At the HSE06 level, Se on O's site in monoclinic HfO2 in P21/c (charge -1, spin 1/2, on the O site with 3 Hf at a mean 2.08 Å, about C1 symmetry, nucleus: Se with 4 Hf at 2.45 to 2.96 Å and 3 O at 2.66 to 2.78 Å, part of the defect, 2.47 Å from the atom with the most spin) (remark: the isotropic part lacks core polarization; in a test radical the isotropic part was over 25% off the all-electron value) shows an isotropic ⁷⁷Se hyperfine coupling a of -22.1 MHz and an axial ⁷⁷Se hyperfine coupling b (A∥ = a + 2b) of -1.74 MHz.